Simulation summary

1. methylated amorphous SiO2 (a model of SiOCH), with 2.8 Si-CH3 and 1.4 OH per nm², carrying the product of O-H* + Ru(dmbd)(CO)3 → O-Ru(CO)3(dmbd·H)*, reaction Ru(CO)3(dmbd·H)* + H2 → RuH(CO)3* + dmbd·H2, 1.45 nm² cell, gas at 10 Pa: transition-state theory on HSE06-D3(BJ)//r²SCAN+rVV10 (remark: not checked against measurements; a higher saddle may lie on the way; one patch of a glass that a learned potential made; the slab may have a lower form) log10(r$_{net}$ / s⁻¹) per site at 150 °C, competing reactions neglected -6.4, log10(r$_{net}$ / s⁻¹) per site at 250 °C, competing reactions neglected -4.5, log10(r$_{net}$ / s⁻¹) per site at 350 °C, competing reactions neglected -3.1, log10(r$_{net}$ / s⁻¹) per site at 450 °C, competing reactions neglected -2.1
2. HfO2 (space group Pca21), interstitial H next to interstitial H, in its lowest form at each charge: HSE06 (remark: not checked against measurements) lowest eigenvalue of the elastic dipole tensor in charge state 0 (positive for lattice expansion) 6.2 eV, intermediate eigenvalue of the elastic dipole tensor in charge state 0 (positive for lattice expansion) 6.9 eV, maximum eigenvalue of the elastic dipole tensor P$_{ij}$ for q = 0 (positive = expansive) 9.0 eV
3. bare Pt(111), reaction SiMe3(NMe2) → C5H14NSi* + H* (by C-H scission; SiMe3(NMe2) = (dimethylamino)trimethylsilane), 1.07 nm² cell, gas at 10 Pa: transition-state theory on r²SCAN+rVV10 (remark: this method missed its lab check on sticking probabilities; its electronic state is in doubt) Arrhenius activation energy for reaction from the adsorbed state (250 °C) 0.42 eV, base-10 logarithm of the Arrhenius A factor for reaction from the adsorbed precursor state in s⁻¹ at 250 °C 11.7, log10 of the rate constant from the adsorbed state in s⁻¹ at 250 °C 7.6, log10 of the rate constant of the reverse reaction in s⁻¹ at 250 °C 4.3, log10 of the reactive sticking coefficient at 250 °C 0.0
4. an isolated pair of neutral Y and Tl atoms, lowest electronic state found, relative to the separate atoms: scalar-relativistic CCSD(T) (remark: not checked against measurements) E$_{int}$ at R = 1 Å 278.2 eV
5. F_O in amorphous In-Ga-Zn-O (In:Ga:Zn = 1:1:4), Fermi level at the conduction band minimum, against ½F2 and ½O2: r2SCAN (remark: a learned potential made the glass; not checked against measurements; some of its traps are shallow in r2SCAN, and may ionise in a larger cell) standard deviation of the formation energy over sites, charge state -1 0.46 eV
6. amorphous InGaZnO4 of low density (5.53 g/cm³), H that isn't a hydroxyl's at interstitial H (charge 0; with a neutral H atom or a hole on O): LAK on r²SCAN geometries (remark: a learned potential made the glass; such forms are almost never the stable ones; most sites ionize in HSE06) mean value of the isotropic ¹H hyperfine parameter over 10 sites 765 MHz, isotropic part of the hydrogen-1 hyperfine tensor (lowest of 10 sites) 547 MHz, highest ¹H isotropic hyperfine coupling A$_{iso}$ among 10 sites 1004 MHz, site-to-site variation in the isotropic ¹H hyperfine coupling (1σ, 10 sites) 165 MHz, isotropic ¹H hyperfine coupling (mean over the 3 sites where it's bonded to 1 In and 1 Zn) 885 MHz, isotropic ¹H hyperfine coupling (mean over the 6 sites where it's bonded to 2 Zn) 670 MHz
7. bare Ru(0001) surface, reaction [C4H9S]* + SiH3(NiPr2) → NiPr2* + [C4H9S]SiH3 (SiH3(NiPr2) = (diisopropylamino)silane) at a full inhibitor layer of butanethiol (bound by BuSH → C4H9S* + ½ H2; 5.7 per nm²), less one molecule per cell,, 1.57 nm² cell, gas at 10 Pa: transition-state theory on rev-vdW-DF2//r²SCAN+rVV10 (remark: not checked against measurements; from a constrained structure, not a true saddle; the final products' energy is unknown; with estimated vibrations) log10(r$_{net}$ / s⁻¹) per site at 150 °C, competing reactions neglected -40.5, log10(r$_{net}$ / s⁻¹) per site at 250 °C, competing reactions neglected -33.0, log10(r$_{net}$ / s⁻¹) per site at 350 °C, competing reactions neglected -27.8
8. RuAl (space group Pm$\bar{3}$m, cubic), aluminum-site molybdenum: r2SCAN (remark: not checked against measurements) defect formation energy relative to the lowest-energy Mo site at the Ru-rich limit where a native defect becomes spontaneous 0.00 eV, defect formation energy relative to the lowest-energy Mo site at the Al-rich limit where a native defect becomes spontaneous 0.00 eV, E$_f$ − E$_f$,min for Mo sites at mid-range chemical potentials 0.00 eV
9. 4H-SiC, platinum interstitial, net spin 0 μB at charge 0 and 1 μB at charge -1: r2SCAN (remark: from an extrapolated curve; such barriers missed their lab check, and real ones can be far lower) Marcus electron-capture barrier, q = 0 0.05 eV, Marcus barrier height for hole trapping at the defect with charge -1 1.07 eV
10. MoOCl$_3$* on the Mo/N-terminated β-Mo$_2$N(001) surface: r²SCAN+rVV10//rev-vdW-DF2 (remark: the same calculation in rev-vdW-DF2 missed its lab check on binding energies) harmonic-oscillator adsorption free energy at 10 Pa, 200 °C -4.47 eV, harmonic-oscillator adsorption free energy at 10 Pa, 300 °C -4.14 eV, harmonic-oscillator adsorption free energy at 10 Pa, 400 °C -3.82 eV
11. amorphous sp²-BN, one Kr atom, at one cell's bottleneck, in a ring of 8 B and 8 N atoms, centred 2.02 Å from the nearest atom of the undisturbed glass, closest contact Kr to B 2.48 Å: rev-vdW-DF2 on r²SCAN+rVV10 geometries (remark: not checked against measurements; the glass is a bond-switching model) E$_a$ for permeation (highest transition state on the easiest route through the glass vs. the free gas) 2.76 eV, activation energy for diffusion, from the most stable site to the top of the easiest path through the glass 2.44 eV
12. reactant complex of the gas-phase protolysis MoOF4 + HN(CH3)2 → MoO(N(CH3)2)F3 + HF, singlet: PBE0-D3(BJ)//ωB97X-D3(BJ) (remark: not checked against measurements) relative enthalpy at 298 K (vs. separated reactants) -102.4 kJ mol⁻¹
13. Gd-doped monoclinic HfO$_2$ (P21/c) with Gd on 6.25% of cation sites and charge-compensating vacancies on 1.56% of O sites, clamped to the polar phase's (111) plane at +3% biaxial strain, in its own lowest orientation, one quasi-random Hf30Gd2O63 cell: r²SCAN+rVV10 average Bader charge per Gd atom 2.20 e, average Bader charge per Hf atom 2.72 e, average Bader charge per O atom -1.36 e
14. the gas-phase dissociation GaMe2(dmp) → GaMe(dmp) + CH3, dmp: 3-dimethylaminopropyl: r²SCAN-D4//ωB97X-D3(BJ) (remark: not checked against measurements) dissociation energy at 0 K 3.04 eV
15. P-doped Si$_3$Ge (P-4m2) with 4.17% of the Si sites substituted (1.5×10²¹ cm⁻³), ordered alloy, periodic array of neutral dopants, site beside 4 Si, at the undoped r2SCAN lattice, site symmetry -42m, no spin-orbit coupling: LAK on r²SCAN geometries (remark: the same calculation in HSE06 missed its lab check; another form is close in energy, and other methods may prefer it) optical effective mass of the undoped host in the rigid-band approximation at the same electron concentration 0.473 m_e, unscreened plasma energy E$_p$ for an equal density of conduction electrons in the frozen band structure of the undoped crystal 2.10 eV
16. freestanding (001)-oriented Hf$_{0.5}$Zr$_{0.5}$O$_2$ thin film 4 cation layers thick, cut from the ferroelectric orthorhombic Pca2_1 phase, polar axis c, Hf and Zr in alternate planes, with 1 × (F⁻ added on the positive face and O replaced by F on the negative face) per 26 Å² cell: r²SCAN+rVV10 (remark: not checked against measurements; rough, as the bare film leaves this phase) energy of reaction of HF with the clean slab to give surface charges and H$_2$O, per charge pair (negative if downhill) -1.772 eV